The antiphase boundary on (110) in SiC in F-43m (after sliding sideways from the ideal structure, with 10×10²⁰ free holes per cm³) was studied in r2SCAN (remark: not checked against measurements), where its planar fault energy equals 1991 mJ/m².
Within r2SCAN, the I2 stacking fault on (0001) in Re in P63/mmc (remark: not checked against measurements) is found to have a planar fault energy of 201 mJ/m² and an unrelaxed fault energy of 208 mJ/m².